* CsPaH2F8 in P-3: r2SCAN shifted to the HSE06 gap refractive index extrapolated to infinite wavelength 1.45, electronic dielectric constant 2.11, refractive index n (λ = 589 nm) 1.46, birefringence in the long-wavelength limit 0.034, birefringence value (Δn) at λ = 589 nm 0.034, V-number 76
* monoclinic Ga₂Y₆O in No. 14: r²SCAN 2p-projected electron count per O site in the occupied bands 4.9, centre of gravity of the occupied O 2p states with respect to the Fermi energy -5.69 eV
* triclinic perovskite bismuth nickelate: r2SCAN+U elastic constant C24 -10.7 GPa, elastic constant C25 3.7 GPa, elastic constant C26 -9.3 GPa, elastic constant C34 -10.8 GPa, elastic constant C35 9.8 GPa, elastic constant C36 -20.3 GPa
* tetragonal Sn₂PdMgSr in No. 119: r²SCAN plasma energy 4.35 eV, Fermi velocity v_F (rms) 6.77 ×10⁵ m/s, product of resistivity and mean free path 18.9 ×10⁻¹⁶ Ω m², minimum plasma frequency 4.23 eV, largest intraband plasma frequency 4.41 eV, resistivity scaling figure of merit ρλ for the best axis 17.9 ×10⁻¹⁶ Ω m²
* tetragonal BiLaCa in No. 139: r2SCAN+rVV10 Ca–Bi nearest-neighbor distance 3.23 angstrom, first-neighbor distance r(La–La) 3.32 angstrom
* tetragonal MnSrGe in No. 129: r2SCAN+rVV10 shear modulus G 36.8 GPa, Young's modulus (Y) 88.4 GPa, Poisson's ratio 0.20, density 5.02 g/cc, bulk modulus 48.8 GPa, universal anisotropy factor A_U 0.50
* tetragonal CuRh₃Y₄ in No. 123: r²SCAN (remark: metallic, and in good metals electrons carry most of the heat) Pugh's ratio B/G 3.11, longitudinal acoustic velocity 4.45 km s⁻¹, transverse sound velocity 2.11 km s⁻¹, mean sound velocity v_m 2.37 km s⁻¹, Debye temperature 260 K, κ_ph,min 0.65 W/m-K
* SrCaAgSb in F-43m: r2SCAN+rVV10 cell volume per atom 28.5 A^3/atom
* orthorhombic Ga₂Sr₂O₅ in No. 61: r2SCAN shifted to the HSE06 gap threshold energy for direct absorption of 1 per micrometer 4.91 eV, computed absorption onset relative to the band gap 0.08 eV, threshold energy for direct absorption of 10 per micrometer 5.59 eV, α_direct at λ = 589 nm 0.00 per μm, ideal solar cell efficiency for a 0.5 μm thick absorber with direct absorption only 0.0 %
* monoclinic Sn₂OF₅ in No. 12: r²SCAN E(VB) − E(VB−1) 1.76 eV
* tetragonal AlRu₁₀Nb₅B₄ in No. 83: r²SCAN ⟨V_Bader⟩(Nb) 12.7 Å³, ⟨V_Bader⟩(Ru) 16.2 Å³, ⟨V_Bader⟩(Al) 5.4 Å³, ⟨V_Bader⟩(B) 7.2 Å³
* monoclinic RhNi₃Co₂ in No. 12: r²SCAN formation enthalpy 0.02 eV atom⁻¹
* orthorhombic SnPd₂Y₂ in No. 71, 119Sn Mössbauer spectrum: r²SCAN δ_IS (Sn, rel. to CaSnO₃ or SnO₂) 1.56 mm/s, nuclear quadrupole splitting of Sn 0.17 mm/s, EFG V_zz (Sn) -1.85 ×10²¹ V/m², electric field gradient asymmetry η at the tin nucleus 0.84
* tetragonal In₄Ba₉H in No. 87: r²SCAN elastic constant C11 28.3 GPa, elastic constant C12 15.6 GPa, elastic constant C13 11.9 GPa, elastic constant C33 35.2 GPa, elastic constant C44 10.8 GPa, elastic constant C66 5.8 GPa
* Fe2CoRuSb8 in P2/m, 99Ru Mössbauer spectrum: r²SCAN isomer shift (IS) at the Ru site relative to Ru metal -0.55 mm/s, Ru quadrupole interaction eQV_zz 1.09 mm/s, EFG V_zz (Ru) 14.1 ×10²¹ V/m², electric field gradient asymmetry η at the ruthenium nucleus 0.70
* tetragonal Pd₉NiV₂ in No. 123: r²SCAN magnitude of the Ni quadrupole coupling constant 15.7 MHz, highest nuclear quadrupole resonance frequency of nickel 7.84 MHz